{"formula": "Ga2Ru3FeMoSc", "sg": "Cmme", "case": "(010) surface", "xc": "GGA-PBEsol", "γ_surf [J/m2]": 2.20}
{"formula": "ZnInSbTe", "sg": "R3m", "case": "(0001) surface", "xc": "r2SCAN+rVV10", "γ_surf [J/m2]": 0.27}
{"formula": "AlSi3C3N", "sg": "R3m", "case": "(01-12) surface", "xc": "r²SCAN", "remark": "may be polar", "γ_surf [J/m2]": 3.47}
{"formula": "ScErO3", "sg": "Pnma", "case": "(001) surface", "xc": "r²SCAN", "γ_surf [J/m2]": 1.63}
{"formula": "L21 Co2MnAs", "case": "(100) surface", "xc": "r²SCAN", "γ_surf [J/m2]": 1.25}
{"formula": "MnCs3Cl5", "sg": "I4/mcm", "case": "(110) surface", "xc": "r2SCAN+U+rVV10", "γ_surf [J/m2]": 0.28}
{"formula": "AuCu2AsS4", "sg": "I-42m", "case": "(111) surface", "xc": "r2SCAN+rVV10", "γ_surf [J/m2]": 0.43}
{"formula": "Sn2PbHg3NaK5", "sg": "Ama2", "case": "(102) surface", "xc": "r2SCAN+rVV10", "γ_surf [J/m2]": 0.41}